interstitial H near the Ge(001)/HfO2 interface, 0.4 Å into the Ge from interface 2, the lower (001) face of Ge against HfO2, bonded to 1 O at charge +1, bonded to 1 O at charge -1 by TASK (remark: one site in one model; shallow levels aren't counted; includes a wider rearrangement of the stack; the H stays a proton, with its electrons on the stack's own atoms; its depth differs with its charge) → stable charge state at the Ge VBM 1 e, thermodynamically stable charge state for EF at the Ge CBM -1 e